A substitutional Sb impurity at the Ti site (SbTi) in Ti3Si3N8 (P-6, hexagonal) (site fraction 1/6) was studied in MACE-MPA-0 (machine-learned potential), where its ΔE_sub equals 4.73 eV.
Within vdW-DF-cx, Zn2NiPt (Pmmm, orthorhombic) (remark: doubtful: it includes the strain energy of another functional's geometry) is found to have an E_form of -0.44 eV atom⁻¹.
Within PBE+D3(BJ), an atomically thin sheet of 1T-SnSe2 (P-3m1, trigonal) (number of layers: 1) is found to have an ionisation energy of 5.96 eV.
Ga3LiNa2S3Se3 (P31m, trigonal) was studied in HSE06@PBE, where its calculated direct band gap equals 2.083 eV.
the orthorhombic antiperovskite Ca3NAs(001) surface (6.7 Å thick film) was studied in GGA-PBEsol, where its surface energy σ equals 0.83 J m-2.
A sheet of WMoS3Se (Cm) (2 layers) was studied in HSE06@PBE, where its calculated E_g equals 1.64 eV.
A sheet of 1T-PtSe2 (P-3m1) (3 layers) was studied in PBE+D3(BJ), where its cleavage energy E_cl equals 0.72 J m-2.
B substituting for C in Si7C (P-43m) (1 in 4) was studied in revPBE (remark: doubtful), where its density of states within about 0.4 eV of the Fermi energy equals 0.137 states/eV per atom.
Within r²SCAN, the W2TaTi(010) surface (Cmm2, orthorhombic) (4.5 Å thick film) is found to have an E_vac − E_F of 4.69 eV.
A sheet of Ga3Te2Se was studied in HSE, where its EA equals 3.22 eV.
Within PET-OMat-S (machine-learned potential), W substituting for Ta in TaNbC2 (R-3m) (1 in 8) is found to have a ΔE_sub of 1.76 eV.
Within GGA-PBE, Co2FeTi (Fm-3m, cubic) (remark: doubtful: it includes the strain energy of another functional's geometry) is found to have a TiCo–FeCo mixing energy (Pm-3m endmembers as reference) of -101.0 meV atom⁻¹.